Computed values

crystal	symmetry	method	frequency ω of the strongest infrared-active mode [1/cm]	intensity of the strongest IR band [km/mol]	IR intensity summed over all modes [km/mol]	highest infrared-active longitudinal optical mode frequency [1/cm]
rhombohedral GaAl3O6	#148	r²SCAN	552	3129	7992	857